First-principles data

## NaCl-type indium(III) arsenide
r2SCAN results
W_adh with Zn(0001) (DFT, r²SCAN): 0.66 J m-2
specific interfacial energy in contact with zinc (0001) using the r2SCAN functional: 0.09 J m-2
W_ad/W_coh with Zn(0001) (r2SCAN): 0.85